| formula | functional | remark | result |
|---|---|---|---|
| Nb2O5-Ta2O5-HfO2 glass (33.9 mol% Ta2O5 and 16.5 mol% HfO2, balance Nb2O5) | r2SCAN+rVV10 | a learned potential made the glass | harmonic heat capacity at 100 K 0.156 J/g·K; harmonic heat capacity at 150 K 0.233 J/g·K; harmonic heat capacity at 200 K 0.292 J/g·K; harmonic heat capacity at 250 K 0.336 J/g·K; harmonic heat capacity at 300 K 0.370 J/g·K; harmonic heat capacity at 400 K 0.414 J/g·K |
| glassy Mo61Ti26Al13 | r2SCAN meta-GGA | a learned potential made the glass; some cells are partly ordered | harmonic heat capacity at 500 K 0.326 J/g·K; harmonic heat capacity at 600 K 0.328 J/g·K |
| Si0.86B0.14O0.29N1.09 glass | r2SCAN+rVV10 | a learned potential made the glass | harmonic heat capacity at 100 K 0.171 J/g·K; harmonic heat capacity at 150 K 0.323 J/g·K; harmonic heat capacity at 200 K 0.467 J/g·K; harmonic heat capacity at 250 K 0.595 J/g·K; harmonic heat capacity at 300 K 0.704 J/g·K; harmonic heat capacity at 400 K 0.873 J/g·K |
| HfO2-WO3-La2O3 glass (39 mol% WO3 and 2.6 mol% La2O3, balance HfO2) | r2SCAN+rVV10 | a learned potential made the glass | harmonic heat capacity at 100 K 0.131 J/g·K; harmonic heat capacity at 150 K 0.187 J/g·K; harmonic heat capacity at 200 K 0.230 J/g·K; harmonic heat capacity at 250 K 0.263 J/g·K; harmonic heat capacity at 300 K 0.287 J/g·K; harmonic heat capacity at 400 K 0.320 J/g·K |
| Si0.72La0.28O0.43N0.95 glass | r2SCAN+rVV10 | a learned potential made the glass | harmonic heat capacity at 500 K 0.607 J/g·K; harmonic heat capacity at 600 K 0.642 J/g·K |
| amorphous Ta50Al50 | r2SCAN meta-GGA | a learned potential made the glass; some cells are partly ordered | harmonic heat capacity at 500 K 0.231 J/g·K; harmonic heat capacity at 600 K 0.234 J/g·K |
| amorphous Co62B22Zr16 | r2SCAN meta-GGA | a learned potential made the glass | harmonic heat capacity at 500 K 0.439 J/g·K; harmonic heat capacity at 600 K 0.447 J/g·K |
| amorphous Ga30As5S65 | r2SCAN+rVV10 | a learned potential made the glass | harmonic heat capacity at 500 K 0.525 J/g·K; harmonic heat capacity at 600 K 0.532 J/g·K |
| glassy Fe81P19 | r2SCAN meta-GGA | a learned potential made the glass | harmonic heat capacity at 100 K 0.250 J/g·K; harmonic heat capacity at 150 K 0.344 J/g·K; harmonic heat capacity at 200 K 0.396 J/g·K; harmonic heat capacity at 250 K 0.425 J/g·K; harmonic heat capacity at 300 K 0.442 J/g·K; harmonic heat capacity at 400 K 0.461 J/g·K |
| glassy Fe65B25Si10 | r2SCAN meta-GGA | a learned potential made the glass | harmonic heat capacity at 100 K 0.234 J/g·K; harmonic heat capacity at 150 K 0.345 J/g·K; harmonic heat capacity at 200 K 0.417 J/g·K; harmonic heat capacity at 250 K 0.464 J/g·K; harmonic heat capacity at 300 K 0.496 J/g·K; harmonic heat capacity at 400 K 0.534 J/g·K |
| La2O3/Al2O3-doped SiO2 glass (12.4 mol% La2O3 and 5.9 mol% Al2O3) | r2SCAN+rVV10 | a learned potential made the glass | harmonic heat capacity at 100 K 0.223 J/g·K; harmonic heat capacity at 150 K 0.334 J/g·K; harmonic heat capacity at 200 K 0.424 J/g·K; harmonic heat capacity at 250 K 0.498 J/g·K; harmonic heat capacity at 300 K 0.560 J/g·K; harmonic heat capacity at 400 K 0.651 J/g·K |
| Nb2O5-Ta2O5 glass (37 mol% Ta2O5, balance Nb2O5) | r2SCAN+rVV10 | a learned potential made the glass | harmonic heat capacity at 100 K 0.168 J/g·K; harmonic heat capacity at 150 K 0.248 J/g·K; harmonic heat capacity at 200 K 0.309 J/g·K; harmonic heat capacity at 250 K 0.355 J/g·K; harmonic heat capacity at 300 K 0.390 J/g·K; harmonic heat capacity at 400 K 0.436 J/g·K |
| amorphous Si44H38B18 at 1.761 g/cm³ | r2SCAN+rVV10 | a learned potential made the glass; the alloy has partly unmixed | harmonic heat capacity at 500 K 1.24 J/g·K; harmonic heat capacity at 600 K 1.32 J/g·K |
| Si0.8Ca0.2O0.69N0.74 glass | r2SCAN+rVV10 | a learned potential made the glass | harmonic heat capacity at 100 K 0.224 J/g·K; harmonic heat capacity at 150 K 0.374 J/g·K; harmonic heat capacity at 200 K 0.503 J/g·K; harmonic heat capacity at 250 K 0.613 J/g·K; harmonic heat capacity at 300 K 0.705 J/g·K; harmonic heat capacity at 400 K 0.840 J/g·K |
| Si0.54N0.46 glass (density 2.725 g/cm³) | r2SCAN+rVV10 | a learned potential made the glass | harmonic heat capacity at 100 K 0.193 J/g·K; harmonic heat capacity at 150 K 0.352 J/g·K; harmonic heat capacity at 200 K 0.494 J/g·K; harmonic heat capacity at 250 K 0.612 J/g·K; harmonic heat capacity at 300 K 0.708 J/g·K; harmonic heat capacity at 400 K 0.846 J/g·K |
| Si0.07C0.53H0.4 glass (density 1.927 g/cm³) | r2SCAN+rVV10 | a learned potential made the glass | harmonic heat capacity at 100 K 0.254 J/g·K; harmonic heat capacity at 150 K 0.442 J/g·K; harmonic heat capacity at 200 K 0.626 J/g·K; harmonic heat capacity at 250 K 0.805 J/g·K; harmonic heat capacity at 300 K 0.978 J/g·K; harmonic heat capacity at 400 K 1.29 J/g·K |